Simulation summary

According to rev-vdW-DF2, a 2D sheet of orthorhombic zirconium tin sulfide (ZrSnS4) (Pmn21) (2-layer) has an ionization energy of 6.68 eV.

At the rVV10 level, a sheet of Pb2GeBr6 (P-31m) (4 layers) shows an ionization energy of 6.69 eV.

At the DFT-PBEsol level, alpha-V2O5(100) surface (Pmmn) (5.3-Å-thick slab) shows an ionization energy of 8.29 eV.

At the HSE12 level, a 2D sheet of monoclinic In2Po5 (C2/m) (number of layers: 1) shows an ionization energy of 5.15 eV.

At the DFT (r2SCAN) level, half-Heusler NbCoGe(110) surface (14.0-Å-thick slab) shows an ionization energy of 4.31 eV.

At the HSEsol level, a sheet of MgCd2Cl6 (C2/m) (2 layers) shows an ionization energy of 8.89 eV.

According to DFT-PBEsol, the (001) surface of rock-salt NaCl (Fm-3m) (14.0 Å film) has an ionization energy of 6.70 eV. When NaCl (Fm-3m) is measured, the ionisation energy is 8.54 eV (photoelectric threshold).

At the DFT (r2SCAN) level, the (001) surface of ZnO (Pnma) (13.0 Å film) shows an ionization energy of 5.41 eV. In the lab, ZnO (P63mc) shows an ionisation energy of 8 eV (approximate).

At the DFT (r2SCAN) level, the (010) surface of Cu2HgGeS3Te (Cm) (11.9 Å film) shows an ionization energy of 5.58 eV.

According to DFT-PBEsol, monoclinic BaI2O6(010) surface (C2/c) (7.9-Å-thick slab) has an ionization energy of 6.67 eV.

At the HISS level, a neutral Se vacancy (site 3 of 3) in a sheet of Hf3TiS5Se3 (36-atom cell) (remark: doubtful) shows an ionization energy of 6.40 eV.

At the DFT (LDA) level, the (010) surface plane of orthorhombic barium tin sulfide (BaSnS3) (Pnma) (3.9-Å-thick slab) shows an ionization energy of 6.24 eV.

According to DFT (r2SCAN), a (100)-oriented film of KGeF3 (thickness ≈ 14 Å, indices referred to the ordered cell, Cs substituted for the outermost K) has an ionization energy of 4.54 eV.

At the r²SCAN+D3(BJ) level, monoclinic InAl2NAs2(010) surface (Cm) (3.7-Å-thick slab) shows an ionization energy of 5.81 eV.

According to DFT-PBEsol, the (110) surface of Ga4SiO8 (C2/m) (8.5 Å film) has an ionization energy of 7.40 eV.

At the hybrid DFT (HSE06) level, the (100) surface plane of tetragonal rubidium lithium selenide (RbLiSe) (P4/nmm) (16.0-Å-thick slab) shows an ionization energy of 4.54 eV.

At the DFT (LDA) level, monoclinic CuGaOS(001) surface (P21/c) (14.7-Å-thick slab) shows an ionization energy of 5.01 eV.

According to DFT (r2SCAN), the (100) surface plane of tetragonal yttrium scandium indium nitride (YScInN3) (P4/nmm) (9.9-Å-thick slab) has an ionization energy of 3.84 eV.

According to HISS, orthorhombic IrSbS(100) surface (Pca21) (6.0-Å-thick slab) has an ionization energy of 5.45 eV.

At the r²SCAN+D4 level, orthorhombic Ca2BN2F(001) surface (Pnma) (14.9-Å-thick slab) shows an ionization energy of 4.66 eV.

According to DFT (r2SCAN), rhombohedral ordered In0.5Ga0.5F3(11-20) surface (R-3) (10.3-Å-thick slab) has an ionization energy of 10.14 eV.

At the HISS level, a 2D sheet of trigonal ScAgP2Se6 (P-31c) (2-layer) shows an ionization energy of 6.70 eV.

According to DFT (LDA), orthorhombic BaSO4(001) surface (Pnma) (7.1-Å-thick slab) has an ionization energy of 6.59 eV.

According to rMS-RPBEl, the (010) surface plane of orthorhombic lithium vanadium fluoride (LiVF4) (Cmmm) (10.0-Å-thick slab) has an ionization energy of 5.44 eV.

According to DFT (LDA), trigonal CsK2At3(10-10) surface (P-3m1) (4.5-Å-thick slab) has an ionization energy of 5.13 eV.

At the r²SCAN+rVV10 level, the (11-20) surface plane of trigonal cerium titanium oxide (CeTi2O6) (P-31m) (5.1-Å-thick slab) shows an ionization energy of 7.15 eV.

At the r²SCAN+D3(BJ) level, a 2D sheet of monoclinic AsP (P21/m) (2-layer) shows an ionization energy of 5.51 eV.

At the SG4 level, a 2D sheet of monoclinic SnBiSbTe4 (P2/m) (2-layer) shows an ionization energy of 4.73 eV.

At the BLYP level, a (100)-oriented film of Ca4GeS5 (thickness ≈ 9 Å, indices referred to the ordered cell, Zn substituted for the outermost Ca) shows an ionization energy of 5.24 eV.

According to HISS+SOC, the (11-20) surface plane of hexagonal rubidium scandium telluride (RbScTe2) (P63/mmc) (8.5-Å-thick slab) has an ionization energy of 4.89 eV.

At the DFT (LDA) level, the (100) surface plane of monoclinic yttrium silver sulfide (YAgS2) (C2) (16.6-Å-thick slab) shows an ionization energy of 6.16 eV.

According to HSE06+D3, a 2D sheet of triclinic Sb2S3 (P-1) (number of layers: 1) has an ionization energy of 6.12 eV.